[HSE06 hybrid DFT] Co2Ga2Hf2IrRh (space group P-4m2, No. 115): density of states within about 0.2 eV of the Fermi level = 0.209 states/eV per atom, spin polarisation near the Fermi level = 94.88 %, largest spin moment on one atom = 1.551 μB
[DFT (PBEsol)] Cr-Ni-Au compound CrNi4Au3 (space group I4/mmm, No. 139): density of states within about 0.2 eV of the Fermi level = 1.020 states/eV per atom, spin polarisation near the Fermi level = 42.41 %, largest spin moment on one atom = 2.499 μB, magnetocrystalline anisotropy (positive for an easy axis) = -0.008 meV/atom, magnetocrystalline anisotropy per volume (positive for an easy axis) = -0.096 MJ/m³, orbital moment of the most magnetic element = 0.039 μB
[r2SCAN meta-GGA] CMoSiZr (space group R3m, No. 160), under 3 GPa: density of states within about 0.2 eV of the Fermi level = 0.300 states/eV per atom, mean Fermi velocity = 2.986 10⁵ m/s
[HSE06 hybrid DFT] Pu-Rh-In compound Pu2Rh2In (space group P4/mbm, No. 127), uniaxial [100] strain of +1.6%: density of states within about 0.2 eV of the Fermi level = 0.446 states/eV per atom, spin polarisation near the Fermi level = 19.80 %, largest spin moment on one atom = 4.693 μB
[vdW-DF-C09] SbGaSeTe2 (space group R3m), at 4 GPa: density of states within about 0.2 eV of the Fermi level = 0.210 states/eV per atom
[r2SCAN+rVV10] CGePb2 (space group R3m, No. 160): density of states within about 0.2 eV of the Fermi level = 0.223 states/eV per atom, mean Fermi velocity = 5.782 10⁵ m/s
[DFT (PBEsol)] U3Si (space group I4/mcm): density of states within about 0.2 eV of the Fermi level = 2.097 states/eV per atom
[HSEsol] Ti-Ga compound TiGa7 (space group Fm-3m, No. 225), under biaxial strain of -0.5% in the (001) plane: density of states within about 0.2 eV of the Fermi level = 0.454 states/eV per atom, energy relative to the unstrained cell = 0.278 meV/atom, mean in-plane stress, positive in tension = -0.503 GPa
[SCAN] TiTa2Ge2 (space group P4/mbm): density of states within about 0.2 eV of the Fermi level = 0.302 states/eV per atom
[r2SCAN+rVV10] LaRhPtSi2 (lanthanum rhodium platinum silicide) (space group P4/nmm, No. 129): density of states within about 0.2 eV of the Fermi level = 0.364 states/eV per atom
[DFT (PBEsol)] Ag-Ni compound Ag8Ni (space group I4/mmm, No. 139): density of states within about 0.2 eV of the Fermi level = 0.335 states/eV per atom, shear modulus (Hill average) = 38.67 GPa, Young's modulus (Hill average) = 105.3 GPa, elastic constant C11 = 186.0 GPa, elastic constant C12 = 78.67 GPa, elastic constant C13 = 115.1 GPa
[optB88-vdW] La-Au-Cu compound La4Au3Cu (space group Pmm2, No. 25), in the unit cell of La4Ir3Cu: density of states within about 0.2 eV of the Fermi level = 0.858 states/eV per atom